ωB97M-V/SMD//B3LYP-D4 run on first transition state in the aqueous cleavage of the Ge-O bond of GeH2(GeH3)-OH (a cluster model of germanium) by H3PO4, 3 further explicit waters, etchant at 1 mol/L, associative path; at this point: Ge-O forms and H transfer finished: Ge–O(leaving group) Wiberg bond index = 0.53, intrinsic atomic orbital partial charge on the central germanium atom = 0.66 e, IAO charge on the leaving O = -0.80 e, Wiberg bond order of the Ge–O bond being formed = 0.18